Computed values

Crystal, Space group, Case, Theory, Result
Rh3LaO6, "C2/m, no. 12", -, r2SCAN meta-GGA, net spin moment 0.00 Bohr magnetons per atom
Re8CuAl5, P4mm, -, r2SCAN meta-GGA, bulk modulus K 255 GPa
Bi3NaS4, "C2/m, no. 12", -, G0W0@r2SCAN, G0W0 band narrowing at the Fermi level (r2SCAN starting point) -1 %; G0W0 occupied bandwidth (r2SCAN starting point) 6.77 eV; quasiparticle renormalization factor Z at E_F from G₀W₀ on top of r²SCAN 0.72
CdZnSi2As2P2, P1, carriers: holes, "a thermal average over PBEsol's bands (fitted to HSE06's, with spin-orbit coupling)", valence-band conductivity effective mass based on HSE06 bands 0.423 mₑ
V5B6, "Cmmm, no. 65", -, r2SCAN meta-GGA, bulk modulus K 291 GPa
GaLuCs2O4, "P1, no. 1", -, r2SCANh, net spin moment 0.00 Bohr magnetons per atom
magnesium metasilicate (1 1 1), "Pbcn, no. 60", -, r2SCAN meta-GGA, E_surf 1.36 J m-2
SnCdP8 (1 -1 0), "P-1, no. 2", -, r2SCAN meta-GGA, WF 4.51 eV
Nb2RhB2, P4/mnc, spin-orbit: if heavy, r2SCAN meta-GGA, "minimum over directions of the phonon-limited resistivity ρ at 300 K (r2SCAN, with SOC correction if any) 118.47 micro-ohm cm; resistivity anisotropy ρ_max/ρ_min (r2SCAN, with any spin-orbit correction) 1.00; phonon-limited resistivity at 77 K from the Ziman formula (r2SCAN, including any spin-orbit correction) 15.78 micro-ohm cm; temperature coefficient of the phonon-limited resistivity at 300 K 0.394 % per K; τ_Drude (300 K, r2SCAN, SOC-corrected where applicable) 4.8 fs; Drude plasma energy at the r2SCAN level, with any correction for the spin-orbit interaction 2.92 eV"
Ti5Sr2O12, "Amm2, no. 38", -, r2SCAN meta-GGA, theoretical E_gap 2.15 eV
Ga2O3, Ia-3, "temperature: 300, bands: hse06, carriers: electrons, doping: 19", phonons at Γ and the response to a field (r2SCAN), ε_static as supplied to AMSET 12.4; effective polar optical phonon energy 78 meV
TiPbRa2O6, "Fm-3m, no. 225", -, r2SCAN meta-GGA, "DOS effective mass of electrons m_de 0.77 mₑ; m*_DOS,h 10.49 mₑ; minimum CB to CB+1 separation ΔE_min around the CBM 1.80 eV; lightest principal electron mass 0.38 mₑ; maximum directional electron effective mass 0.38 mₑ; absolute CBM offset between spin channels 0.00 eV"